Simulation summary

Q: What does r2SCAN meta-GGA give for an O atom (bonded to 3 In and 1 Zn; 2.93 Å from the defect) at an O vacancy holding one H (charge +1; as H on metal; the missing O was bonded to 2 In and 1 Ga; nearest metals Ga at 1.8 Å, In at 2.3 Å, In at 2.7 Å, Zn at 3.2 Å and In at 3.5 Å) in low-density a-InGaZnO₄ (ρ = 4.75 g/cm³) (remark: such values missed their lab check; a learned potential made the glass)?
A: The electric quadrupole coupling constant C_Q of the O-17 nucleus is 2.24 MHz and the quadrupolar asymmetry parameter η_Q is 0.73.